* La₂CuAl₇ [No. 99]: HISS calculated bandgap energy 0.00 eV
* Mg5ZnO6 [R32], +0.5% biaxial strain in the (0001) plane: PBEsol calculated bandgap energy 2.63 eV
* NbCu [No. 63], constrained to the NbIr lattice: mTASK calculated bandgap energy 0.00 eV
* BaAgIBr₂ [No. 12]: HLE17 calculated bandgap energy 4.03 eV
* CdAlSbSe [R3m], -1% biaxial strain in the (0001) plane: CAM-B3LYP calculated bandgap energy 3.67 eV
* Hf₂ZrS₄Se₂ [No. 156]: HSE12 calculated bandgap energy 1.53 eV
* Mo₃Bi [No. 223]: r2SCAN+rVV10 calculated bandgap energy 0.00 eV
* Cs₂LiIrCl₆ [No. 164]: HISS calculated bandgap energy 4.48 eV